Simulation summary

crystal; case; theory; remark; shortest Mo-Mo bond length at the adsorbate/surface interface [Å]; d_min(C–Mo), adsorbate C to surface Mo [Å]; d_min(O–Mo), adsorbate O to surface Mo [Å]; length of the longest Mo-C bond within the adsorbed species [Å]; longest C-C bond length in the adsorbate [Å]; d(Mo–H) in the adsorbate [Å]
Mo(CH2CHCH2)Cp(CO)2 adsorbed on Mo(110) precovered with 11.4 O per nm²; surface cell area 1.75 nm²; rev-vdW-DF2; "the layer rearranges into a higher form than its reference, and a lower one may exist; the layer has a lower arrangement that the search missed"; 2.89; 2.09; 2.09; 2.46; 1.50; 1.95